First-principles data

Task: estimate the PBE result for monoclinic Si$_{4}$TaW (C2/m) (uniaxial [100] strain of +3%).
Answer: electronic DOS in a window of about ±0.2 eV centered on the Fermi energy 0.253 states/eV per atom, elastic strain energy 15.92 meV atom⁻¹ and uniaxial stress (tension positive) 11.56 GPa

Task: estimate the PBE+D3(BJ) result for AuSbCl2I2 (P3m1) (at 3 GPa).
Answer: electronic DOS in a window of about ±0.2 eV centered on the Fermi energy 0.478 states/eV per atom

Task: estimate the TPSS result for FeNiGe (P63/mmc) (+2.4% biaxial strain in the (11-20) plane).
Answer: electronic DOS in a window of about ±0.2 eV centered on the Fermi energy 0.559 states/eV per atom, spin polarization near the Fermi level -27.24 % and largest single-site spin moment (m$_{max}$) 2.413 μB

Task: estimate the LDA result for tetragonal C$_{3}$MoNbTa (I4mm).
Answer: electronic DOS in a window of about ±0.2 eV centered on the Fermi energy 0.379 states/eV per atom